Computed values

We ran GGA-PBEsol on ZrRh2Pd intermetallic (space group P4/mmm) (in the TiRh2Pd lattice) and found that its intrinsic resistivity at 300 K is 9.1 micro-ohm cm.
We ran GGA-PBEsol on iridium nickel silicide (IrNiSi4) (space group R-3m) and found that its intrinsic resistivity at 300 K is 16.5 micro-ohm cm.
When SrCu2Al3 intermetallic (space group P6/mmm) is calculated with GGA-PBEsol, the intrinsic resistivity at 300 K is 10.4 micro-ohm cm.
When yttrium gold silicide (YAu2Si2) (space group I4/mmm) is calculated with GGA-PBEsol, the intrinsic resistivity at 300 K is 16.9 micro-ohm cm.
When AuRhCuZn (space group F-43m) is calculated with GGA-PBEsol, the intrinsic resistivity at 300 K is 3.5 micro-ohm cm.
When CaPdCuZn intermetallic (space group R3m) is calculated with r²SCAN, the intrinsic resistivity at 300 K is 9.5 micro-ohm cm.
When Y3AuNiCuAl3 (space group P-6) is calculated with GGA-PBEsol, the intrinsic resistivity at 300 K is 38.7 micro-ohm cm.
When MgCu5 intermetallic (space group P6/mmm) is calculated with r²SCAN, the intrinsic resistivity at 300 K is 7.1 micro-ohm cm.
We ran r²SCAN on Sc4P3Se (space group Pm-3m) and found that its intrinsic resistivity at 300 K is 15.6 micro-ohm cm.
When ordered Mo0.5W0.5C (space group P63/mmc) is calculated with GGA-PBEsol, the intrinsic resistivity at 300 K is 31.4 micro-ohm cm.
We ran r²SCAN on ScCuZnAl (space group F-43m) and found that its intrinsic resistivity at 300 K is 9.9 micro-ohm cm.
When scandium aluminum silicide (ScAlSi) (space group Cmcm) is calculated with GGA-PBEsol, the intrinsic resistivity at 300 K is 17.4 micro-ohm cm.
When NiCoGe2Si2 (space group R3m) is calculated with GGA-PBEsol, the intrinsic resistivity at 300 K is 9.8 micro-ohm cm.
When SrYIr4 intermetallic (space group F-43m) is calculated with GGA-PBEsol (remark: doubtful), the intrinsic resistivity at 300 K is 151.1 micro-ohm cm.
We ran r²SCAN on zirconium diantimonide (space group I4/mcm) (remark: doubtful) and found that its intrinsic resistivity at 300 K is 56.9 micro-ohm cm.
When zirconium tungsten nitride (Zr2W3N5) (space group P-6m2) is calculated with r²SCAN, the intrinsic resistivity at 300 K is 54.8 micro-ohm cm.
We ran r²SCAN on scandium zirconium tin nitride (ScZrSnN) (space group P-3m1) (in the ScTiSnN lattice) and found that its intrinsic resistivity at 300 K is 16.4 micro-ohm cm.
We ran r²SCAN on MoRhCu4 (space group F-43m) and found that its intrinsic resistivity at 300 K is 85.6 micro-ohm cm.
When zirconium niobium nitride (ZrNbN2) (space group P-6) is calculated with GGA-PBEsol, the intrinsic resistivity at 300 K is 80.0 micro-ohm cm.
We ran GGA-PBEsol on NbW5V2 intermetallic (space group I4/mmm) and found that its intrinsic resistivity at 300 K is 4.2 micro-ohm cm.
When LaAg2Pt3 intermetallic (space group Cmmm) is calculated with r²SCAN, the intrinsic resistivity at 300 K is 17.9 micro-ohm cm.
When Mg2Y3Ag (space group P4/mmm) (on the lattice of Mg2Sc3Ag) is calculated with GGA-PBEsol, the intrinsic resistivity at 300 K is 44.5 micro-ohm cm.
We ran GGA-PBEsol on NbTa2Mo5 (space group I4/mmm) and found that its intrinsic resistivity at 300 K is 4.4 micro-ohm cm.
When Ti3Nb3Pt2 (space group Pmm2) is calculated with GGA-PBEsol, the intrinsic resistivity at 300 K is 26.7 micro-ohm cm.